[PBEsol ΔSCF on r2SCAN geometries] Ti3AlC(001)/m-HfO2(001)/Ti3AlC(001) stack, Hf atom (bonded to 5 O at 1.97 to 2.29 Å and 1 N at 2.75 Å; bonded to the added N; 2.7 Å into the monoclinic HfO2(001) from the electrode's outer plane) at interstitial N (0.4 Å outside the electrode's outer plane) in a stack (remark: atoms' shifts narrowly missed their lab check; one small model of the interface; the stack's own moments are left out; without the defect, a final state screened by an electron from the metal, up to 1 eV under the poorly screened one; a final state screened by an electron from the metal, up to 1 eV under the poorly screened one; the frozen core made Hf's shifts 21% too large in test molecules): ΔEB(Hf 4f) relative to the same atom in the defect-free system = 0.26 eV, initial-state component of the Hf 4f CLS vs. the same atom in the defect-free cell = 0.13 eV, final-state relaxation contribution to the Hf 4f BE shift vs. the same atom with no defect = 0.13 eV
[r2SCAN ΔSCF on r2SCAN+rVV10 geometries] α-cristobalite SiO2(101) with 4.9 single silanols per nm², C atom (in C6H18N3O3Sn; bonded to 2 H, N and O) of the adsorbed product of the step O-Sn(NMe2)3* + O3 → O-Sn(NMe2)2(NMeCH2-OOOH)* (earlier: Sn(NMe2)4 binds at O-H and loses NMe2 as HNMe2), coverage 0.61 per nm² (remark: its lab check passed, but had no case like this; the product may have lower forms): EB(C 1s) (adsorbate-free surface E_vac = 0, calibrated to one experimental line) = 293.14 eV
[HSE06 (partly with r2SCAN force constants) + T-matrix and Boltzmann transport] diamond-cubic Ge (Fd-3m), Ta on Ge's site, charge -1, 2 unpaired electrons, no free-carrier scattering, 1e20 defects/cm³ (remark: the same calculation in r2SCAN missed its lab check on dopants that give free carriers; leaves out scattering by the defect's spin or reorientation; from a small supercell, whose images affect the defect strongly): phonon thermal conductivity at room temperature with mean free paths limited to 20 nm by boundary scattering = 6.55 W m-1 K-1, phonon thermal conductivity at room temperature with mean free paths limited to 100 nm by boundary scattering = 12.0 W m-1 K-1, phonon thermal conductivity at room temperature with mean free paths limited to 1000 nm by boundary scattering = 19.4 W m-1 K-1
[r2SCAN+rVV10] clean (111) facet of Cu, reaction SiH3(NiPr2) → C6H16NSi* + H* (by C-H scission; SiH3(NiPr2) = (diisopropylamino)silane) at a full inhibitor layer of butanethiol (bound by BuSH → C4H9S* + ½ H2; 6.1 per nm²), less one molecule per cell,, 1.48 nm² cell: partial charge of the reacting Cu atom at the transition state from Bader analysis = 0.07 e, partial charge of the reacting C atom at the transition state from Bader analysis = 0.44 e, partial charge of the reacting H atom at the transition state from Bader analysis = -0.23 e
[PBE0-D3(BJ)//ωB97X-D3(BJ)] reaction InCl2(NH3)(g) + e⁻ → InCl(NH3)⁺(g) + Cl⁻(g) + e⁻ (remark: not checked against measurements): thermodynamic threshold energy at 0 K = 6.88 eV
[LC-ωPBE-D3(BJ)/SMD//B3LYP-D4] the aqueous reaction H2O2 + Ga(OH)2(OGa(OH)2(H2O))(H2O) → Ga(OH)2(OOH)(H2O) + Ga(OH)3(H2O), undissociated molecules at 1 mol/L in pure water, no explicit solvent (remark: checked against only a few measurements): Gibbs free energy of reaction at 25 °C = 53.4 kJ mol⁻¹
[HSE06 on r2SCAN+rVV10 geometries] polar orthorhombic (Pca21) Hf0.5Zr0.5O2 with Ti on 6.25% of the cation sites, clamped to the polar phase's (001) plane at +3% biaxial strain, in its own lowest orientation, one quasi-random Hf15Zr15Ti2O64 cell (remark: not checked against measurements): film energy relative to the polar orthorhombic phase (Pca2_1) film = -22.1 meV per formula unit
[DFT-r2SCAN] polar orthorhombic (Pca21) ZrO2 with Ce on 6.25% of the cation sites, clamped to the polar phase's (111) plane at +2% biaxial strain, in its own lowest orientation, one quasi-random Zr30Ce2O64 cell (remark: not checked against measurements): smallest of the three pseudocubic lattice parameters = 5.143 angstrom, intermediate pseudocubic lattice constant = 5.158 angstrom, long-axis lattice parameter of the pseudocubic cell = 5.353 angstrom
[harmonic transition-state theory on optB88-vdW//rev-vdW-DF2] reaction Mo(CH2CHCH2)Cp(CO)2* → Mo(cyclo[CCHCHCHCH])(CH2CHCH2)(CO)2* + H* on Mo(110) precovered with 1.7 (Cp) per nm², 1.75 nm² cell (remark: the same calculation in rev-vdW-DF2 missed its lab check on clean surfaces' barriers; may be too fast, as any rise to the separated fragments isn't counted): log10 of the unblocked reaction probability per gas-surface encounter at 300 °C (no blocking by the layer) = 0.0
[harmonic transition-state theory on rev-vdW-DF2] *CH2CH2I → *CH2CHI + *H over Ni(111) (remark: this method missed its lab check on barriers; the path may rise further; only an estimate, as no saddle converged; a reactant or product has no intact minimum; further bonds break past the saddle): log10(kf/s⁻¹) at 200 °C = 11.8, log10(kf/s⁻¹) at 300 °C = 11.9, log10(kf/s⁻¹) at 400 °C = 12.0
[r2SCAN+rVV10] wurtzite GaN with Ti on 12.5% of the cation sites and compensating vacancies on 4.17% of the cation sites, stress-free, one quasi-random Ga40Ti6N48 cell, single domain: clamped-ion piezoelectric coefficient e33 = -0.92 C/m2, internal-strain term of e33 = 1.90 C/m2, clamped-ion C33 = 434 GPa
[DD-PBE0] O vacancy in amorphous In–Ga–Zn–O with a cation ratio In:Ga:Zn of 3:1:1, Fermi level at the conduction band minimum, against ½O2 (remark: a learned potential made the glass; not checked against measurements; some of its traps are shallow in r2SCAN, and may ionise in a larger cell): formation energy standard deviation among defect sites, charge 0 = 0.43 eV
[HSE06 on r2SCAN geometries] amorphous InGaZnO4 of low density (5.53 g/cm³), In atom (bonded to 4 O at 2.03 to 2.10 Å), defect-free, quenched sample 6 (remark: such values missed their lab check, which had only other elements; a learned potential made the glass; the sign means little, as η is near 1): C_Q (e²qQ/h) of ¹¹⁵In = -136 MHz
[r2SCAN+rVV10] H in place of O at the 180° domain wall on (010) in polar orthorhombic (Pca21) HfO2, with the tetragonal pattern reversed and the polar layers in register, which is locally Pbca, charge +1, defect at (0.25, 0.25, 0.25) of the non-polar parent's cell, 4-fold O site, one defect per 53 Å² of wall, wall moving with oxygen crossing the cation plane (remark: not checked against measurements): energy barrier for moving the defect-free domain wall over the same wall area = 0.826 eV
[RPA+rSE@PBEsol//r2SCAN+rVV10] acetylacetone (enol) adsorbed on Si(100)-(2×1), with one H on each dimer atom, coverage 0.85 per nm², intact (remark: not checked against measurements; at best metastable, as a reacted form is lower in r2SCAN+rVV10): adsorption energy (negative if bound) = -0.45 eV
[DFT-r2SCAN] OsAl (Pm-3m), interstitial N: defect relaxation volume (216-site supercell) = 7.2 Å3, distance from the point-defect atom to the closest aluminum atom = 1.83 angstrom, Q_Bader(N), defect atom = -1.78 e